DFT results

We ran DFT-LDA on Sn2HgPb2Te5 (#99) and found that its near-Fermi-level density of states (DOS, window half-width ≈ 0.2 eV) is 0.314 states/eV per atom.
We ran DFT (PBE) on Heusler AlRu2Ta (#225) and found that its near-Fermi-level density of states (DOS, window half-width ≈ 0.2 eV) is 0.031 states/eV per atom.
When NiRhRuCu (#216) is calculated with DFT (PBE), the near-Fermi-level density of states (DOS, window half-width ≈ 0.2 eV) is 1.077 states/eV per atom and the Fermi velocity averaged over the Fermi surface is 1.818 10⁵ m/s.
When GaAuH4 (#65) is calculated with rev-vdW-DF2, the near-Fermi-level density of states (DOS, window half-width ≈ 0.2 eV) is 0.009 states/eV per atom.
When Ag6ZnSn (Pmm2) is calculated with PBEsol+SOC, the near-Fermi-level density of states (DOS, window half-width ≈ 0.2 eV) is 0.335 states/eV per atom.
When RuSi2 (#225) is calculated with RPBE, the near-Fermi-level density of states (DOS, window half-width ≈ 0.2 eV) is 0.789 states/eV per atom and the Fermi velocity averaged over the Fermi surface is 5.362 10⁵ m/s.
When MoCuBa2Se6 (#87) is calculated with DFT-LDA (remark: doubtful: the average over energy may be far from the value at the Fermi level itself, and can even change the other way), the near-Fermi-level density of states (DOS, window half-width ≈ 0.2 eV) is 0.508 states/eV per atom.
We ran revTPSS on Fe2LaSrO6 (#155) and found that its near-Fermi-level density of states (DOS, window half-width ≈ 0.2 eV) is 0.336 states/eV per atom, its spin polarization near the Fermi level is -49.36 % and its largest single-site spin moment (m_max) is 2.782 μB.
We ran DFT (PBE) on TaTiGe2 (#25) (lattice fixed to that of TiTaSi2) and found that its near-Fermi-level density of states (DOS, window half-width ≈ 0.2 eV) is 0.519 states/eV per atom and its Fermi velocity averaged over the Fermi surface is 5.372 10⁵ m/s.
We ran DFT (PBEsol) on CaYb (Pmmn) (-1.5% uniaxial strain along [100]) and found that its near-Fermi-level density of states (DOS, window half-width ≈ 0.2 eV) is 1.037 states/eV per atom, its strain energy E_s is 0.560 meV atom⁻¹ and its uniaxial stress σ (positive in tension) is -0.367 GPa.
When Al5Zn3 (#10) is calculated with r2SCAN meta-GGA (remark: doubtful), the near-Fermi-level density of states (DOS, window half-width ≈ 0.2 eV) is 0.284 states/eV per atom.
When Si2GeSn (R3m) (-3% biaxial strain in the (10-10) plane) is calculated with DFT (PBE), the near-Fermi-level density of states (DOS, window half-width ≈ 0.2 eV) is 0.087 states/eV per atom, the strain energy E_s is 20.35 meV atom⁻¹ and the average in-plane stress (σ_xx + σ_yy)/2 (tensile > 0) is -4.424 GPa.